r²SCAN+D3(BJ) predicts that tetragonal TiIr2In (P4/mmm, #123) has a mean density of states in a window of roughly ±0.4 eV centred on E_F of 0.388 states/eV per atom.

BEEF-vdW gives monoclinic AuCuGe4P4 (P2/c, #13) a mean density of states in a window of roughly ±0.4 eV centred on E_F of 0.313 states/eV per atom.

DFT-r2SCAN gives W substituting for Ta (3-fold site) in Ta4AlC3 (P63/mmc) (12.5% W) a mean density of states in a window of roughly ±0.4 eV centred on E_F of 0.334 states/eV per atom.

optB88-vdW predicts that a neutral vacancy on the O sublattice (site 5 of 5) in orthorhombic Sr4Ti4O11 (Pmm2, #25) (38-atom host supercell) has a mean density of states in a window of roughly ±0.4 eV centred on E_F of 0.348 states/eV per atom, a spin polarisation in the vicinity of the Fermi level of 8.56 % and a highest spin moment of any atom of 0.344 μ_B.

DFT-r2SCAN predicts that a Ga dopant on a Ge site (site 3 of 3) in monoclinic Co7NiSiGe3 (Pm, #6) (site fraction 1/6) has a mean density of states in a window of roughly ±0.4 eV centred on E_F of 0.723 states/eV per atom, a spin polarisation in the vicinity of the Fermi level of -40.79 %, a total spin moment per cell of 11.78 μ_B and a highest spin moment of any atom of 1.154 μ_B.

DFT-HSE06 predicts that monoclinic La2Ru2Zn (C2/m, #12) has a mean density of states in a window of roughly ±0.4 eV centred on E_F of 0.489 states/eV per atom.

DFT-r2SCAN predicts that a Ga dopant on a Ge site (site 2 of 3) in tetragonal Ca2Cu3AlGe4 (P-4m2, #115) (dopant: Ga, 25%) has a mean density of states in a window of roughly ±0.4 eV centred on E_F of 0.282 states/eV per atom.

DFT (LDA) predicts that a neutral vacancy on the N sublattice in cubic MgSc3N (Pm-3m, #221) (35-atom host supercell) has a mean density of states in a window of roughly ±0.4 eV centred on E_F of 0.973 states/eV per atom.

OFR2 predicts that monoclinic Co9AgCu2 (C2/m, #12) has a mean density of states in a window of roughly ±0.4 eV centred on E_F of 1.083 states/eV per atom, a spin polarisation in the vicinity of the Fermi level of -75.26 % and a highest spin moment of any atom of 1.882 μ_B.

r²SCAN+SOC gives rhombohedral Pd3AuSn2Sb6 (R-3, #148) a mean density of states in a window of roughly ±0.4 eV centred on E_F of 0.427 states/eV per atom.

DFT-PBEsol predicts that trigonal Ca2Pd6Sb3 (P31m, #157) has a mean density of states in a window of roughly ±0.4 eV centred on E_F of 0.409 states/eV per atom.

vdW-DF3-opt2 predicts that tetragonal YAlSi (I41md, #109) has a mean density of states in a window of roughly ±0.4 eV centred on E_F of 0.224 states/eV per atom.

DFT (LDA) gives hexagonal Ba2Ga3Si (P-6m2, #187) a mean density of states in a window of roughly ±0.4 eV centred on E_F of 0.570 states/eV per atom.

MS-PBEl predicts that a neutral Zr vacancy (14-fold site) in Zr5Al2Sb (Fmmm) (32-atom cell) has a mean density of states in a window of roughly ±0.4 eV centred on E_F of 0.982 states/eV per atom.

r²SCAN-L predicts that a neutral In antisite on the P site (site 4 of 4) in trigonal InAl5P4Sb2 (P3m1, #156) (48-atom host supercell) has a mean density of states in a window of roughly ±0.4 eV centred on E_F of 0.147 states/eV per atom.

DFT-PBEsol gives monoclinic ordered Hf1.5Zr0.5N (C2/m, #12) a mean density of states in a window of roughly ±0.4 eV centred on E_F of 0.700 states/eV per atom.

MS-PBEl predicts that a Ni dopant on a Cu site in tetragonal Sc2Cu2In (P4/mbm, #127) (site fraction 1/12) has a mean density of states in a window of roughly ±0.4 eV centred on E_F of 0.639 states/eV per atom.

DFT-r2SCAN gives a neutral O interstitial in tetragonal MgLa2Pd2 (P4/mbm, #127) (30-atom host supercell) a mean density of states in a window of roughly ±0.4 eV centred on E_F of 0.646 states/eV per atom.

r²SCAN+SOC gives a S dopant on a N site (next to 4 Hf, 1 Mo and 1 Ti) in orthorhombic Hf2TiMoN2 (Amm2, #38) (site fraction 1/8) a mean density of states in a window of roughly ±0.4 eV centred on E_F of 0.545 states/eV per atom.

DFT-PBEsol gives a neutral vacancy on the Cu sublattice in tetragonal RuCo2Cu (P4/mmm, #123) (32-atom host supercell) a mean density of states in a window of roughly ±0.4 eV centred on E_F of 1.252 states/eV per atom, a spin polarisation in the vicinity of the Fermi level of -30.53 %, a total spin moment per cell of 36.88 μ_B and a highest spin moment of any atom of 1.713 μ_B.

DFT-r2SCAN gives a Li dopant on a Mg site in trigonal MgLaNi2P2 (P-3m1, #164) (site fraction 1/4) a mean density of states in a window of roughly ±0.4 eV centred on E_F of 0.460 states/eV per atom.

DFT-HSE06 gives a neutral vacancy on the Mg sublattice (next to 8 Mg and 4 Sc) in tetragonal Mg5Sc4 (I4/mmm, #139) (27-atom host supercell) (remark: doubtful: the average over energy may be far from the value at the Fermi level itself, and can even change the other way) a mean density of states in a window of roughly ±0.4 eV centred on E_F of 0.674 states/eV per atom.

DFT-PBEsol predicts that LaRh2CoB (P2/m) has a mean density of states in a window of roughly ±0.4 eV centred on E_F of 0.612 states/eV per atom, a spin polarisation in the vicinity of the Fermi level of -49.05 % and a highest spin moment of any atom of 0.693 μ_B.

DFT-r2SCAN gives a neutral vacancy on the Al sublattice (8-fold site) in rhombohedral Rh4CuAl3 (R-3m, #166) (32-atom host supercell) a mean density of states in a window of roughly ±0.4 eV centred on E_F of 0.455 states/eV per atom.

HISS gives PuIr2 (Fd-3m) (remark: doubtful: the cells may be in different spin or electronic states, so their differences needn't come from the stated change) a mean density of states in a window of roughly ±0.4 eV centred on E_F of 0.945 states/eV per atom, a spin polarisation in the vicinity of the Fermi level of 49.19 % and a highest spin moment of any atom of 4.575 μ_B.

DFT-PBEsol predicts that monoclinic Ni5Si (C2/m, #12) has a mean density of states in a window of roughly ±0.4 eV centred on E_F of 1.299 states/eV per atom, a spin polarisation in the vicinity of the Fermi level of -3.50 % and a highest spin moment of any atom of 0.051 μ_B.

r²SCAN+SOC gives VMoC (P3m1) a mean density of states in a window of roughly ±0.4 eV centred on E_F of 0.488 states/eV per atom.

DFT-HSE06 predicts that a K dopant on a La site in hexagonal La2AuZnSi2 (P-6m2, #187) (site fraction 1/8) has a mean density of states in a window of roughly ±0.4 eV centred on E_F of 0.389 states/eV per atom.

DFT-r2SCAN gives La substituting for Ca (next to 4 Au and 3 Pt) in Ca2PtAu (Amm2) (1 in 12) a mean density of states in a window of roughly ±0.4 eV centred on E_F of 0.391 states/eV per atom.

r²SCAN+rVV10 gives tetragonal Mo4Al3 (I4/mmm, #139) a mean density of states in a window of roughly ±0.4 eV centred on E_F of 0.492 states/eV per atom.

DFT (LDA) gives a Ni dopant on an Al site in theta-Al2Cu (I4/mcm, #140) (dopant: Ni, 3.12%) a mean density of states in a window of roughly ±0.4 eV centred on E_F of 0.345 states/eV per atom.

DFT-PBEsol gives a neutral vacancy on the Ni sublattice (site 2 of 3) in orthorhombic Fe4RhNi3 (Pmma, #51) (32-atom host supercell) a mean density of states in a window of roughly ±0.4 eV centred on E_F of 1.153 states/eV per atom, a spin polarisation in the vicinity of the Fermi level of -15.75 %, a total spin moment per cell of 49.98 μ_B and a highest spin moment of any atom of 2.665 μ_B.